DFT results

## atomic O adsorbed on Ru(0001) precovered with 0.6 cymene per nm², 1.59 nm² cell, cymene: p-cymene
optB88-vdW//rev-vdW-DF2 results
remark: the same calculation in rev-vdW-DF2 missed its lab check on clean surfaces; the clean surface's cell may differ in width
adsorption energy difference from the bare surface (positive if weaker): -0.07 eV

## BH2 adsorbed on Mo(110) precovered with 2.9 (CH3)3CN per nm², 1.75 nm² cell
optB88-vdW//rev-vdW-DF2 results
remark: the same calculation in rev-vdW-DF2 missed its lab check on clean surfaces; the clean surface's cell may differ in width
adsorption energy difference from the bare surface (positive if weaker): 0.10 eV